HSE06 hybrid DFT run on magnesium atom replacing sulfur in a free-standing 2H-MoS₂ monolayer (remark: such sites, shapes and spins missed their lab check) finished: spin magnetic moment per supercell, charge state +2 = 0.0 Bohr magnetons, distance from Mg to the nearest S atom, charge state q = +2 = 2.55 Å, q_Bader(Mg), charge state +2 = 1.57 e, spin magnetic moment per supercell, charge state +1 = 1 Bohr magnetons, distance from Mg to the nearest S atom, charge state q = +1 = 2.62 Å, q_Bader(Mg), charge state +1 = 1.55 e
HSE06 hybrid DFT run on Si dangling bond with two Si and one O back bonds near the Si(001)/HfO₂ interface, 0.6 Å into the Si from interface 2, the lower (001) face of Si against HfO2, total charge 0, reaction: among the atoms of Si-F + H2O, a step that breaks Si-F, Hf-O, O-Hf, Hf-O and O-H and forms Si-O, O-Hf, O-H, Hf-F and Hf-O (remark: one path at one site in one model; an end point may not be fully relaxed; not checked against measurements) finished: reactant-state energy measured from the neutral passivated site and a gas-phase H₂O molecule at infinite separation = -0.78 eV
HSE06 on r2SCAN geometries run on amorphous In-Ga-Zn oxide (In:Ga:Zn = 3:1:1), Ga atom (neighbours O at 1.87, 1.96, 2.03 and 2.04 Å; H at 1.58 Å; nearest metal Zn at 2.93 Å; 1.58 Å from the defect) at an O vacancy holding two H (charge +2; as one H on metal and a hydroxyl; the missing O was bonded to 1 In and 2 Ga; nearest metals Ga at 1.9 Å, Ga at 2.2 Å, In at 2.8 Å, In at 3.4 Å and In at 3.5 Å) (remark: such values missed their lab check; a learned potential made the glass) finished: C_Q(⁷¹Ga) = -29.9 MHz, η (EFG) = 0.38
DFT (PBEsol) run on W (space group Im3̄m), ordered alloy with Ni substituting for 1 of 16 W atoms, uncharged W₁₅Ni ordered cell, symmetry Pm-3m, pulled along [100] under uniaxial stress finished: true stress at 1% elongation = 3.52 GPa, true stress at 2.5% elongation = 8.36 GPa, true stress at 5% elongation = 15.2 GPa, true stress at 7.5% elongation = 20.6 GPa, true stress at 10% elongation = 23.2 GPa, true stress at 12.5% elongation = 23.6 GPa
HSE06-D3(BJ)//r2SCAN+rVV10 run on (100)-oriented Si₀.₅Ge₀.₅ with a 2×1 surface whose dimer atoms each carry one H, etch step (*Ge)2(*SiH)Ge• + Cl2(g) → (*Ge)2(*SiH)GeCl + Cl(g) (the dangling bond taking Cl from Cl2), in-plane cell area of 1.22 nm² (remark: not checked against measurements; one random arrangement of the alloy; other bonds change too) finished: desorption energy E_des of the volatile product = 1.60 eV
a mean-field microkinetic model on optB88-vdW//rev-vdW-DF2 (worse than guessing on published processes) run on thermal ALD of Ru on Ru(0001) from Ru(cymene)(tmm), then N2H4, doses: 10 Pa for 2 s then 100 Pa for 10 s, with 5 s purges, cymene: p-cymene, tmm: trimethylenemethane (remark: this model missed its lab check; the model has no sink for the precursor's carbon, so any that stays limits growth; self-limited growth, with solid C favoured) finished: net growth per cycle (GPC) of Ru at 300 °C = 0.42 atoms/nm²
HSE06 hybrid DFT run on cassiterite (SnO₂), Mg substitutional on Sn (Mg(Sn)), total spin moment of 3 μB in the +1 charge state and 2 μB in the 0 charge state (remark: the same atoms are lower as another defect; the spin is unsure; such energies were too low in their lab check) finished: vertical emission energy for recombination of a conduction band electron with the defect in charge state +1 = 1.38 eV, vertical optical transition energy for hole ionization at q = +1 = 1.48 eV
r2SCAN meta-GGA run on non-crystalline In–Ga–Zn oxide with [In]:[Ga]:[Zn] = 5:1:6, Ga atom (bonded to 4 O; 3.93 Å from the defect) at an O vacancy with one H 3.3 Å away (charge -1; as H on metal; the missing O was bonded to 2 In and 2 Zn; the metals nearest to the vacant site are In at 1.6 Å, Zn at 1.8 Å, Zn at 2.0 Å, Zn at 2.3 Å and Zn at 3.6 Å) (remark: such values missed their lab check; a learned potential made the glass; it may ionize in a larger cell; metals trap two of the electrons, and in HSE06 such forms are almost never as stable as charge +1) finished: C_Q(⁷¹Ga) = -17.0 MHz, η (EFG) = 0.26
r2SCAN+rVV10 run on Cl-for-H exchanged 4H-SiC(0001̄) (6.1 per nm²) starting from one H on every top C, removal of one surface atom as SiCl4(g), cell area 0.98 nm² (remark: not checked against measurements; an upper bound; on the hexagonally stacked one of this polytype's two terraces) finished: minimum removal energy over the sites sampled, any ligands coming from the surface = 3.44 eV
r2SCAN ΔSCF on r2SCAN+rVV10 geometries run on fluorinated m-HfO₂(1̄11) at a coverage of 18.3 F atoms nm⁻², surface Hf atom (bonded to 5 F and 2 O, and to Cl of the adsorbate; 1.1 Å below the adsorbate-free surface's top heavy atom) beside intact adsorbed AlCl3, surface concentration Γ = 0.76 nm⁻² (remark: its lab check passed, but had no case like this; the surface is metastable, as it has a lower form; its calibration, in a metal, may not carry over; a bond of the surface opens; less sure, as electrons probably drifted into a level that the hole pulls down; less sure for a transition metal in a compound) finished: Hf 4f7/2 core ionization energy (relative to the vacuum level of the surface with no adsorbate, calibrated using one experimental peak) = 25.89 eV
ωB97X-D3(BJ) run on transition state of the gas-phase ligand exchange Ru(C2H5)Cp(CO)2 + TiCl4 → RuCpCl(CO)2 + Ti(C2H5)Cl3, on the singlet potential energy surface finished: magnitude of ν_imag = 138 cm⁻¹, total Hirshfeld charge of the reactant 1 fragment = 0.51 e
r2SCAN+rVV10//rev-vdW-DF2 run on the reaction SiH3Cl* → SiH3* + Cl* on Si-terminated tetragonal WSi2(112) precovered with 4.8 CH3 per nm², 1.24 nm² cell (remark: the same calculation in rev-vdW-DF2 missed its lab check on clean surfaces' barriers; the barrier may be too high, as the path starts above the reactants' lowest state; the surface itself rearranges; the layer rearranges into a higher form than its reference, and a lower one may exist; DFT didn't follow the whole path; it binds differently on the clean surface) finished: ΔΔE_TS (covered − clean, each vs. gas phase) = 1.53 eV
HSE06 on r2SCAN+rVV10 geometries run on GaInTe₃ monolayer, α-In₂Se₃ structure, tellurium-gallium-tellurium-indium-tellurium from the bottom, polar form: fourfold metal down, structure: reversed, fourfold metal up, lattice of the polar form (remark: not checked against measurements; the reversed form is unstable) finished: E − E_polar = 342.70 meV per 5-atom cell, electric potential of the vacuum above relative to the vacuum below = 0.838 V
r2SCAN+rVV10//rev-vdW-DF2 run on reaction Ti(N(CH3)2)4(g) + 2/3 Si3H8(g) → TiSi2(s) + 2 HN(CH3)2(g) + 2 CH3NCH2(g) + 8/3 H2(g) (remark: this method missed its lab check, putting depositions too far uphill) finished: electronic reaction energy ΔE_r = 2.37 eV, free energy of reaction, ΔG_r, at 200 °C and a partial pressure of 1 bar for each gas = -0.87 eV, free energy of reaction, ΔG_r, at 300 °C and a partial pressure of 1 bar for each gas = -1.49 eV, free energy of reaction, ΔG_r, at 400 °C and a partial pressure of 1 bar for each gas = -2.10 eV
HSE06 hybrid DFT run on a Ga vacancy near the interface of Al2O3 on Ga-terminated GaAs(001), 0.8 Å into the GaAs from interface 1, the upper cation-terminated (001) face of GaAs against Al2O3, at a site bonded to 2 As + 2 O (remark: one site in one model; this method missed its lab check) finished: A_iso(75As) of the atom with the highest spin population, q = 0 = 163.2 MHz
optB88-vdW//rev-vdW-DF2 run on SiH₃Cl(ads) → SiH₃(ads) + Cl(ads) on TaSi₂(101̄2) (Si termination, I precoverage 6.5 nm⁻²), A = 1.53 nm² (remark: the same calculation in rev-vdW-DF2 missed its lab check on clean surfaces' barriers; the surface itself rearranges; an adsorbed state may be short-lived; the barrier may be far too high, as the path may not begin at the reactant's lowest pose; the search may have missed a lower arrangement of the layer) finished: forward activation barrier from the adsorbed reactant = 1.91 eV
HSE06 ΔSCF on r2SCAN+rVV10 geometries run on pristine GaAs(110), N atom (bonded to 2 C and Si, and to Ga of the surface) of intact adsorbed SiMe2(NMe2)2, surface concentration Γ = 0.74 nm⁻² (remark: not checked against measurements) finished: N 1s XPS chemical shift vs. N bonded to 2 C and one Si in gas-phase BDMADMS = 0.71 eV
DD-PBE0 on HSE06 geometries run on rutile GeO₂, Fe substitutional on Ge (Fe(Ge)), charge -1, spin 5/2, about D2h symmetry, nucleus: Ge with 6 O at 1.85 to 1.93 Å, 3.42 Å from the atom with the most spin, mean of 4 alike finished: nuclear quadrupole coupling constant C_Q of ⁷³Ge = 11.7 MHz, atomic spin population (Voronoi partitioning) = 0.003 electrons
HSE06 on r2SCAN geometries run on indium gallium oxide (amorphous, 1 In per 2 Ga), In atom (bonded to 6 O at 2.09 to 2.37 Å), quenched sample no. 4, free of defects (remark: such values missed their lab check, which had only other elements; a learned potential made the glass) finished: QCC C_Q for In-115 = -318 MHz
ωB97M-V/SMD//B3LYP-D4 run on second transition state in the aqueous oxidation of the Si-C bond of Si(OSiH3)2(OH)-CH3 (a cluster model of a low-k organosilicate) by peracetic acid, 3 further explicit waters, etchant at 1 mol/L, multistep oxidation; at this point: C-O forms, Si-C breaks, O-O breaks and 3 H transfers (remark: probably too high, as this functional overestimates saddles with a long O-O bond) finished: Wiberg bond order (WBO) of the silicon–carbon bond to the leaving group = 0.50, IAO partial charge of the central Si = 1.82 e, leaving-carbon IAO charge = -0.77 e
ωB97X-D3(BJ) run on gas-phase protonolysis CpNi(NO) + HI → NiI(NO) + CpH finished: interatomic distance R(H-C) of the newly created bond in the second product = 1.11 Å, BO_Mayer(H–C) of the new bond in product 2 = 0.92
PBEsol on rescaled r2SCAN geometries run on one additional Ar atom incorporated in an amorphous WN matrix, ensemble average over cells, no zero-point contribution (remark: not checked against measurements; a most stable site has a host atom moved to another place, and a lower one may have been missed; leaves out a cell with no converged saddle; for H in metallic glasses such barriers are mostly above the measured ones; a learned potential made the glass) finished: diffusion activation energy E_D = 4.68 eV
HSE06 on r2SCAN geometries run on amorphous In-Zn oxide (In:Zn = 1:2), O atom (bonded to 4 In at 2.15 to 2.20 Å), defect-free, quenched sample 4 (remark: such values missed their lab check; a learned potential made the glass) finished: nuclear quadrupole coupling constant C_Q of ¹⁷O = -0.52 MHz
ωB97M-V/C-PCM//B3LYP-D4 run on the aqueous cleavage of the Ge-Ge bond of Ge(OGeH3)2(GeH3)-GeH3 (a cluster model of germanium under its native oxide) by water, 3 further explicit waters, in pure water, associative path (remark: this method missed its lab check; in ωB97M-V/SMD it lies below a neighboring minimum, so is no barrier from that side) finished: relative Gibbs free energy of TS1 (Ge-O bond forming and 2 H transfers, 25 °C, separated reactants set to zero) = 102.3 kJ/mol, G_rel of the 3rd TS (H transfer, T = 25 °C, zero at separated reactants) = 123.5 kJ/mol